Computed values

At the r2SCAN meta-GGA level, orthorhombic Cr3Fe2Al6 [#71] shows a DOS within ~0.4 eV of E_F of 0.411 states/eV per atom, an electron spin polarization in an energy window around E_F of -21.31 % and a maximum local spin moment of 3.313 μ_B.
According to WC, RhPtSi [F-43m] has a DOS within ~0.4 eV of E_F of 0.343 states/eV per atom.
According to HSE06 hybrid DFT, cubic In7Te [#225] has a DOS within ~0.4 eV of E_F of 0.396 states/eV per atom.
According to r2SCAN meta-GGA, neutral interstitial B in tetragonal Pt5Pd [#123] (cell size N_atoms = 24) has a DOS within ~0.4 eV of E_F of 1.355 states/eV per atom.
According to GGA-PBEsol, Zr-site Rh (6-fold site) in hexagonal zirconium monoxide (site fraction 1/18) has a DOS within ~0.4 eV of E_F of 0.235 states/eV per atom.
According to OFR2, a neutral C vacancy in Nb2CuC [P63/mmc] (32-atom cell) has a DOS within ~0.4 eV of E_F of 0.678 states/eV per atom.
According to GGA-PBEsol, trigonal Hf3C2N [#164] has a DOS within ~0.4 eV of E_F of 0.159 states/eV per atom.
At the OFR2 level, Ta-site Zr in orthorhombic Ta2Au [#69] (8.33% Zr doping) shows a DOS within ~0.4 eV of E_F of 0.708 states/eV per atom.